* tetragonal (P42/nmc) ZrO$_2$ co-doped with Gd on 12.5% and Ce on 6.25% of the cation sites, with compensating vacancies on 3.12% of the O sites, fully relaxed, single Zr$_{26}$Gd$_4$Ce$_2$O$_{62}$ SQS: LDA (remark: not checked against measurements; 4f levels left out) calculated energy gap (counting any defect levels) 2.16 eV
* Ca/Ti co-doped zinc-blende AlN (12.5% Ca and 12.5% Ti, as fractions of cation sites), fully relaxed, single Al$_{36}$Ca$_6$Ti$_6$N$_{48}$ SQS: r2SCAN+rVV10 (remark: the same calculation in HSE06 missed its lab check) calculated energy gap (counting any defect levels) 1.85 eV
* nitrogen-doped polar orthorhombic HfO$_2$ (space group Pca2_1), N on 3.12% of anion sites, compensating V_O on 1.56% of O sites, (111) film under 0% biaxial epitaxial strain, Hf$_{32}$O$_{61}$N$_2$ cell: HSE06 on r2SCAN+rVV10 geometries (remark: not checked against measurements) calculated energy gap (counting any defect levels) 4.79 eV
* TiO$_2$:Al (rutile, 2 Al_Ti + 1 V_O in 16 f.u.), lowest arrangement found, (101) film strained 50% of the way to the lattice of SnO2, space group P1: LDA (remark: not checked against measurements; the rutile cell can't hold a distortion that may lower it; for one orientation of the dopants) calculated energy gap 2.03 eV
* baddeleyite-type HfO$_2$ (P21/c) containing compensating V_O on 1.56% of the O sublattice and 6.25% Y (cation basis) that fills in turn neighboring cation planes whose normal is the polar phase's b axis, Hf$_{30}$Y$_2$O$_{63}$ supercell, zero stress: LDA (remark: not checked against measurements) calculated energy gap (counting any defect levels) 3.54 eV
* P42/nmc tetragonal HfO$_2$, La on 12.5% of cation sites, compensating O vacancies on 3.12% of O sites, in-plane lattice fixed to the polar phase's (111) plane at +2% biaxial strain, most stable orientation of this phase, one Hf$_{28}$La$_4$O$_{62}$ special quasirandom structure: LDA (remark: not checked against measurements; the tetragonal cell is distorted, and is tetragonal only on average) calculated energy gap (counting any defect levels) 4.08 eV
* layered hexagonal (held flat) AlN with Mg on 16.7% of the cation sites and Ta on 8.33% of the cation sites, clamped to the wurtzite phase's (0001) plane at +1% biaxial strain, one quasi-random Al36Mg8Ta4N48 cell: HSE06 on r2SCAN+rVV10 geometries (remark: this method missed its lab check) calculated energy gap (counting any defect levels) 1.52 eV
* α-PbO2-type TiO2 with 1 Sr for Ti and 2 F for O in 16 formula units, lowest arrangement found, stress-free, space group C2: HSE06 on r2SCAN+rVV10 geometries (remark: not checked against measurements; the α-PbO2-type cell is partly reconstructed; the α-PbO2-type cell's phonons weren't tested) calculated energy gap 4.27 eV
* Sc-doped rocksalt GaN with 16.7% of the cation sites substituted, fully relaxed, single Ga$_{40}$Sc$_8$N$_{48}$ SQS: HSE06 on r2SCAN+rVV10 geometries (remark: this method missed its lab check) calculated energy gap (counting any defect levels) 2.52 eV
* rock-salt AlN with 12.5% Si substitution and 4.17% compensating cation vacancies (both per cation site), fully relaxed, single Al$_{40}$Si$_6$N$_{48}$ SQS: HSE06 on r2SCAN+rVV10 geometries (remark: this method missed its lab check) calculated energy gap (counting any defect levels) 5.39 eV
* anatase TiO$_2$ co-doped with 1 Al on Ti and 1 F on O sites per 16 formula units, lowest-energy configuration found, zero stress, space group Pm: DD-PBE0 on r2SCAN+rVV10 geometries (remark: not checked against measurements) calculated energy gap 3.61 eV
* SnS-type SnSe monolayer, biaxially strained by -2%, initialized in a polar state and then relaxed: HSE06 on r2SCAN+rVV10 geometries (remark: not checked against measurements) calculated energy gap 1.44 eV